DFT results

At the HSE06 level, a neutral vanadium-on-nickel antisite defect (site 1 of 3) in Ni<sub>7</sub>V [P-6m2, no. 187] (24-atom cell, Ni-rich) (remark: doubtful: it includes the strain energy of another functional's geometry) shows a formation energy of -2.8 eV.

At the BEEF-vdW level, neutral interstitial oxygen (O<sub>i</sub>) in Zn<sub>10</sub>Cu<sub>2</sub>La [P-1, no. 2] (26-atom cell, from the pure elements) (remark: doubtful: it includes the strain energy of another functional's geometry) shows a formation energy of -2.1 eV.

At the HSE06 level, a neutral titanium-on-silicon antisite defect (TiSi) in titanium orthosilicate [P-42<sub>1</sub>m, no. 113] (48-atom cell, from the pure elements) shows a formation energy of -1.4 eV.

According to r2SCAN+D3(BJ)-ATM, neutral interstitial argon (Ar<sub>i</sub>) in CuMgCa [Pbcm, no. 57] (24-atom cell, from the pure elements) has a formation energy of 3.3 eV.